Within SevenNet-l3i5+D3(BJ) (machine-learned potential), Cs2AgAuCl4F2 (Fmmm) (remark: doubtful: the cell and its end members may not have kept one structure) is found to have an excess enthalpy over a mechanical mixture of I4/mmm Cs2AgAuF6 and I4/mmm Cs2AgAuCl6 of 22.30 meV per atom.